crystal, space group, case, theory, result
Ta3Mo4, "R-3m, No. 166", -, HSE06 hybrid DFT, density of states within about 0.2 eV of the Fermi level 0.408 states/eV per atom
Co2Pt, I4/mmm, "(110) surface, 9.3 Å film", HISS, density of states within about 0.2 eV of the Fermi level 0.248 states/eV per atom; spin polarisation near the Fermi level 17.43 %
HfTa3Si2, Fmm2, "(110) surface, 4.4 Å film", GGA-PBEsol, density of states within about 0.2 eV of the Fermi level 0.791 states/eV per atom
IrCo, "R-3m, No. 166", -, DFT-LDA, density of states within about 0.2 eV of the Fermi level 1.224 states/eV per atom; mean Fermi velocity 3.744 10⁵ m/s; spin polarisation near the Fermi level -20.90 %; largest spin moment on one atom 1.513 μB